Computed values

| crystal | space group | theory | CBM effective mass [m_e] |
|---|---|---|---|
| AgHfCl6 | C2/m | r2SCAN+rVV10 | 11.00 |
| C12H8O14Sr2 | P-1 | r2SCAN+rVV10 | 7.10 |
| C12H16N6Zn | Fddd | r2SCAN+rVV10 | 5.50 |
| CaSi7N10 | Pc | r²SCAN | 0.58 |
| Rb3BiNp2O9 | P-3m1 | r²SCAN | 3.90 |
| Li2HgSiTe4 | I-42m | r2SCAN+rVV10 | 0.18 |
| TlHg3Cl7 | C2/m | r2SCAN+rVV10 | 0.72 |
| Cs2TeO2F4 | C2/m | r²SCAN | 0.94 |
| Rb4MnSbCl12 | P4/mmm | r2SCAN+U+rVV10 | 1.30 |
| SrCl2·6H2O | P321 | r2SCAN+rVV10 | 0.47 |
| TlGa3I4 | Cmmm | r2SCAN+rVV10 | 0.31 |
| AgPaSiO5 | C2/c | r²SCAN | 43.00 |